Computed values

At the r2SCAN+rVV10 level, a surface O atom (bonded to 3 Hf, and to Si of the adsorbate; 1.4 Å below the adsorbate-free surface's top heavy atom) beside intact adsorbed SiH3(NMe2) on (-111)-oriented monoclinic HfO2 after surface hydroxylation (2.3 × 10¹⁴ terminal and 2.3 × 10¹⁴ bridging OH groups/cm²) (coverage 0.76 per nm²) shows a shortest O–Hf bond of 2.17 Å, a longest O–Hf bond of 2.24 Å and a substrate–adsorbate bond distance d(O–Si) of 1.80 Å.